Crystal & Symmetry & Case & Functional & Computed direct band gap [eV] \\
\hline
Ga₂CS & R3m & +1% uniaxial strain along [0001] & HSE06@PBE & 2.013 \\